Calculated properties

crystal  symmetry  theory  bulk modulus K [GPa]
Sc₂TaN₃  No. 62  r2SCAN  263
Ca₂Pd₆Be  No. 225  r2SCAN  112
Ca₃Ni₈In₄  No. 186  PBEsol  94
SrCdSi₂P₄  No. 82  r2SCAN  60